DFT results

1. Zn4SSe2Te [P3m1]: GGA-PBEsol effective mass of electrons 0.11 m₀
2. K₂AuCuTe₂ (potassium gold copper telluride) [No. 12]: r²SCAN effective mass of electrons 0.35 m₀
3. RbK₂P (rubidium potassium phosphide) [No. 225]: LDA effective mass of electrons 0.12 m₀
4. AsAt₃ [No. 148]: rMS-RPBEl effective mass of electrons 0.43 m₀
5. LiAlSnS₄ (lithium aluminum tin sulfide) [No. 82]: HISS effective mass of electrons 0.47 m₀
6. KGaGeSeS₃ [No. 1]: r2SCAN+D3(BJ)-ATM effective mass of electrons 0.60 m₀
7. KAuO [I4/mmm]: LDA (remark: doubtful) effective mass of electrons 0.39 m₀
8. Cs2KIn2I5 [C2/m]: rev-vdW-DF2 effective mass of electrons 0.74 m₀
9. CaIn₂Te₄ (calcium indium telluride) [No. 87]: LDA effective mass of electrons 0.24 m₀
10. Mg3CdO4 [Imm2]: rMS-RPBEl effective mass of electrons 0.31 m₀
11. BaYAgS₂Se [No. 63]: TASK effective mass of electrons 0.77 m₀
12. LiRhSe₂ (lithium rhodium selenide) [No. 164]: r²SCAN (remark: doubtful) effective mass of electrons 0.53 m₀
13. Y2TaNbO8 [C2]: LDA (remark: doubtful) effective mass of electrons 2.01 m₀
14. Ge₂O₃ [No. 148]: LDA effective mass of electrons 1.28 m₀
15. ScInO₃ (scandium indium oxide) [No. 148]: r²SCAN effective mass of electrons 0.45 m₀
16. ZrTi₂Pd₃Si₃ (zirconium titanium palladium silicide) [No. 156]: r²SCAN effective mass of electrons 1.00 m₀
17. BaSiF6 [Fm-3m]: GGA-PBEsol effective mass of electrons 0.61 m₀
18. NaSr2LaTe4 [P2/m]: LDA effective mass of electrons 0.37 m₀
19. InAl4N5 [I-4]: GGA-PBEsol effective mass of electrons 0.26 m₀
20. Pb2GeSeTe2 [Imm2]: LDA effective mass of electrons 0.12 m₀
21. Cu₂ZnBr₄ (copper zinc bromide) [No. 111]: r²SCAN effective mass of electrons 0.27 m₀
22. B₃As₂N [No. 36]: r²SCAN effective mass of electrons 0.35 m₀
23. Ag4Au2TaNbS8 [P-4m2]: r2SCAN-L effective mass of electrons 0.43 m₀
24. LaPdSb [F-43m]: r²SCAN effective mass of electrons 0.49 m₀